Calculated properties

At the PBEsol level, Mn4BC (space group I422) shows a DOS near E$_F$ (about ±0.4 eV) of 1.133 states/eV per atom and a highest zone-center phonon frequency of the computed cell of 643.2 cm-1.